Calculated properties

trigonal MoNbSSe3 in P3m1 was studied in LDA (remark: doubtful: it includes the strain energy of another functional's geometry), where its heat of formation equals -0.88 eV/atom. Within LDA, NbWS3Te in P3m1 is found to have a heat of formation of -0.90 eV/atom. Within PBEsol, orthorhombic HfMgO3 in Pnma is found to have an average volume per atom of 11.1 A^3/atom. orthorhombic TiMnSrSe4 in Imma ((001)-plane biaxial strain: -1.5%) was studied in PBEsol, where its length of lattice vector a equals 7.581 angstrom, its lattice parameter b equals 7.791 angstrom, its cell length c equals 11.68 angstrom, its crystal density equals 4.876 g/cm^3, its mean NN distance equals 2.548 angstrom and its shortest center-to-vertex distance in the Ti coordination polyhedron equals 2.522 angstrom.